First-principles data

## MgY2Ir2 (Immm), at 1.5 GPa
r2SCAN+SOC results
volume: 20.6 Å³ per atom

## As1 Be2 P3 Sn2 (C2), (001) biaxial strain, ε = +1.2%
DFT (PBEsol) results
lowest optical phonon at the zone centre (negative if imaginary): 91.68 cm⁻¹

## Ca₂Ta₂O₇ (calcium pyrotantalate) (Fd3̄m), -1.5% strain applied along the [111] axis
DFT (PBEsol) results
remark: without LO-TO splitting
highest zone-center phonon: 921 cm⁻¹

## hexagonal MnCoGe (P6₃/mmc), (101̄0) biaxial strain, ε = +0.8%
PET-OMat-S (machine-learned potential) results
volume: 12.4 Å³ per atom